{"formula": "CuRb2P", "sg": "Cmcm, No. 63", "xc": "MS-B86bl", "remark": "doubtful: it includes the strain energy of another functional's geometry", "formation energy from the elements [eV/atom]": -0.24}
{"formula": "ordered AlAs0.5P0.5", "sg": "P-6m2, No. 187", "case": "(1,1) superlattice", "xc": "GGA-PBEsol", "formation energy from the elements [eV/atom]": -0.33}
{"formula": "ordered MoAs0.5P0.5", "sg": "Pmm2, No. 25", "case": "(1,1) superlattice", "xc": "SCAN", "formation energy from the elements [eV/atom]": -0.45}
{"formula": "MnP-type palladium monosilicide", "expt.": "formation enthalpy = -54 kJ/mol", "xc": "SCAN", "remark": "doubtful: it includes the strain energy of another functional's geometry", "formation energy from the elements [eV/atom]": -0.58}
{"formula": "ordered Ni3Si0.5Ge0.5", "sg": "Fm-3m, No. 225", "case": "(1,1) superlattice", "xc": "SCAN+rVV10", "remark": "doubtful: it includes the strain energy of another functional's geometry", "formation energy from the elements [eV/atom]": -0.39}
{"formula": "Ir2LiSi", "sg": "Fm-3m, No. 225", "xc": "RPA@r²SCAN", "formation energy from the elements [eV/atom]": -0.66}
{"formula": "ZrTl3Cd3", "sg": "R-3m", "case": "1 + 1 superlattice", "xc": "GGA-PBEsol", "formation energy from the elements [eV/atom]": -0.02}
{"formula": "Y4PTeSe2", "sg": "P2/m, No. 10", "xc": "r²SCAN", "formation energy from the elements [eV/atom]": -1.91}
{"formula": "chalcopyrite silver aluminum sulfide", "sg": "I-42d, No. 122", "xc": "r²SCAN", "formation energy from the elements [eV/atom]": -0.92}
{"formula": "cobalt distannide", "sg": "I4/mcm, No. 140", "xc": "MS-PBEl", "remark": "doubtful: it includes the strain energy of another functional's geometry", "formation energy from the elements [eV/atom]": -0.08}
{"formula": "Ti2Co2Ni2GaAl", "sg": "P-4m2", "xc": "MS0", "remark": "doubtful: it includes the strain energy of another functional's geometry", "formation energy from the elements [eV/atom]": -0.59}
{"formula": "In2AuAg", "sg": "Pmc21, No. 26", "case": "(1,1) superlattice", "xc": "GGA-PBEsol", "formation energy from the elements [eV/atom]": -0.12}
{"formula": "ZnTi2N", "sg": "R-3m, No. 166", "xc": "MS0", "remark": "doubtful: it includes the strain energy of another functional's geometry", "formation energy from the elements [eV/atom]": -1.08}
{"formula": "CuBa2O3", "sg": "Immm, No. 71", "xc": "MACE-MPA-0 (machine-learned potential)", "formation energy from the elements [eV/atom]": -2.07}
{"formula": "SnNi6Sb", "sg": "P-6m2, No. 187", "case": "(1,1) superlattice", "xc": "r²SCAN-L", "remark": "doubtful: it includes the strain energy of another functional's geometry", "formation energy from the elements [eV/atom]": -0.12}
{"formula": "ordered PbSn2S2Te0.5Se0.5", "sg": "Cm, No. 8", "case": "(2,2) superlattice", "xc": "PET-MAD-S 1.6 (machine-learned potential)", "formation energy from the elements [eV/atom]": -0.48}
{"formula": "ordered V2Al0.5In0.5C", "sg": "P-3m1, No. 164", "case": "(2,2) superlattice", "xc": "r²SCAN", "formation energy from the elements [eV/atom]": -0.53}
{"formula": "Al3RuNi", "sg": "Cmme, No. 67", "case": "(2,2) superlattice", "xc": "PET-OMat-S (machine-learned potential)", "formation energy from the elements [eV/atom]": -0.60}
{"formula": "NiFeRh2Zr8", "sg": "P422, No. 89", "case": "(1,1) superlattice", "xc": "r²SCAN", "formation energy from the elements [eV/atom]": -0.36}
{"formula": "NbMoCN", "sg": "P-6m2", "case": "4 + 4 superlattice", "xc": "r²SCAN", "formation energy from the elements [eV/atom]": -0.52}
{"formula": "Pd2ErYAs2P2", "sg": "P4mm, No. 99", "case": "(1,1) superlattice", "xc": "GGA-PBEsol", "formation energy from the elements [eV/atom]": -0.97}
{"formula": "OsAl2", "sg": "Pnma", "xc": "revTPSS", "remark": "doubtful: it includes the strain energy of another functional's geometry", "formation energy from the elements [eV/atom]": -0.42}
{"formula": "PtPdYb2Sb2", "sg": "P-4m2, No. 115", "case": "(1,1) superlattice", "xc": "r²SCAN", "formation energy from the elements [eV/atom]": -1.07}
{"formula": "magnesium selenide", "sg": "P42/mnm, No. 136", "expt.": "MgSe (phase not stated): formation enthalpy = -272.9 kJ/mol", "xc": "MACE-MPA-0+D3(BJ) (machine-learned potential)", "formation energy from the elements [eV/atom]": -1.22}